Computed values

Calculations on 2H-MoSe$_{2}$:V (P63/mmc, [V] = 5.0×10²⁰ cm⁻³, 3.12% of Mo sites) (bulk layered crystal, periodic array of neutral dopants, at the undoped r2SCAN+rVV10 lattice, site symmetry -6m2) with r²SCAN+rVV10 (remark: not checked against measurements) yield a mean radius R$_{1}$ of the first coordination shell of V of 2.478 Å, a magnitude of the V off-centring from the lattice site of 0.00 Å and an avg. NN bond length of the replaced host atom (undoped) of 2.530 Å.

Calculations on 2H-WSe$_{2}$:V (P63/mmc, [V] = 5.0×10²⁰ cm⁻³, 3.12% of W sites) (bulk layered crystal, periodic array of neutral dopants, at the undoped r2SCAN+rVV10 lattice, site symmetry -6m2) with r²SCAN+rVV10 (remark: not checked against measurements) yield a mean radius R$_{1}$ of the first coordination shell of V of 2.482 Å, a magnitude of the V off-centring from the lattice site of 0.00 Å and an avg. NN bond length of the replaced host atom (undoped) of 2.533 Å.